Simulation summary

amorphous InGaZnO4 of low density (5.53 g/cm³), In atom (bonded to 6 O at 2.16 to 2.32 Å), defect-free, quenched sample 2 / r2SCAN with semicore states (remark: such values missed their lab check, which had only other elements; a learned potential made the glass) / quadrupole coupling constant C_Q of ¹¹⁵In 131 MHz